PBE gives LiSr4GaAs4 (space group Cm, no. 8) a mean distance from Sr to its nearest neighbour of 3.052 Å.